Simulation summary

When a Si atom (bonded to 1 O at 1.62 Å, 1 N at 1.75 Å and 2 C at 1.87 Å; 0.7 Å into the 4H-SiC from the interface) in a stack of nitrided SiO2 on 4H-SiC(11-20) is calculated with HSE06 ΔSCF (remark: atoms' shifts narrowly missed their lab check; one small model of the interface; the frozen core made Si's shifts 12% too large in test molecules), the ΔBE(Si 2p) vs. the 4H-SiC interior mean is 0.93 eV.